Calculated properties

Mo(110), with half a layer of O in threefold hollows (2×1), As atom (bonded to 3 H, and to Mo of the surface) of intact adsorbed AsH3, coverage 0.89 per nm² / r²SCAN+rVV10 (remark: at best metastable, as a reacted form is lower) / shortest bond length As-H: 1.50 Å / longest bond length As-H: 1.51 Å / bond length As-Mo (to the surface): 2.64 Å / height above the adsorbate-free surface's top heavy atom: 1.5 Å